Computed values

Compound & Space group & Case & Functional & Remark & Result \\
\hline
HfO2 & Pca21 & N on O's site next to interstitial H, charge -2, at a 4-fold site of O, C1 symmetry, local vibrational mode: the 2nd highest of 3 & r2SCAN & - & fractional contribution of the defect's hydrogen atom to the kinetic energy of the mode 0.96 \\
4H-carborundum & - & complex formed by a native C interstitial and a native C interstitial, 4H polytype, charge 0, Cs symmetry, local vibrational mode: the 4th highest of 7, mostly of atoms other than the defect's C and C & r2SCAN & may lie within the host's longitudinal optical band & fraction of the mode's kinetic energy on one C atom 1.44 Å from the defect C atom 0.60; fraction of the mode's kinetic energy on a nearby Si atom 0.07; squared amplitude of the normalized mass-weighted eigenvector on a Si atom 1.71 Å from the defect C 0.04 \\